Calculated properties

FePt3Ni3 (space group R3m); EAM (force field); atomic volume: 12.6 Å3/atom
Ti3IrRh2 (space group P4/mmm); r²SCAN+D3(BJ); density of states N(E) averaged over approximately EF ± 0.2 eV: 1.024 states/eV per atom
W2P3 (space group C2/m), arsenic dopant on a phosphorus site (site 1 of 3), 1/18 substitution; PET-OMat-S (machine-learned potential); energy of substitution: 0.72 eV
SiGe3C4 (space group Cm), neutral Ge-on-C antisite (site 2 of 4), 32-atom cell, from the pure elements; AM05 (remark: doubtful: it includes the strain energy of another functional's geometry); ΔEf: 3.63 eV
SrCuMnTe3 (space group P2_1/m); DFT-LDA (remark: doubtful: it includes the strain energy of another functional's geometry); enthalpy of formation: -0.47 eV per atom
CsRb3Au4O4 (space group Imm2); HSE06 hybrid DFT; Hill shear modulus: 11.05 GPa; Hill-averaged Young's modulus: 29.11 GPa; energy relative to the composition-weighted average of RbAuO and CsAuO in their I4/mmm forms: 4.820 meV atom⁻¹; isotropic Poisson ratio (VRH): 0.317; speed of sound (longitudinal, polycrystalline): 2.472 km s⁻¹; polycrystalline transverse sound velocity: 1.281 km s⁻¹
In7GaP7As (space group Pm), neutral In vacancy (site 4 of 7), 32-atom cell, from the pure elements; MS-PBEl (remark: doubtful: it includes the strain energy of another functional's geometry); ΔEf: 3.55 eV
FeMoCo16 (space group C2/m); r2SCAN meta-GGA; density of states N(E) averaged over approximately EF ± 0.4 eV: 0.850 states/eV per atom; spin polarization near EF: -46.23 %; largest local spin magnetic moment μ_spin: 2.990 μB
Nb2B3 (space group Cmcm), (001) surface, 6.2 Å thick; DFT (PBEsol); theoretical band gap: 0.00 eV
Hf2Ni2Zn3 (space group C2/m), (100) surface, 8.2 Å thick; optPBE-vdW; work function Φ: 3.99 eV
GaAlIn4P3Sb3 (space group Pmm2); r2SCAN meta-GGA; atomic volume: 28.0 Å3/atom
Ta4W3Ru (space group Pmmm); r²SCAN+rVV10; density of states N(E) averaged over approximately EF ± 0.4 eV: 0.466 states/eV per atom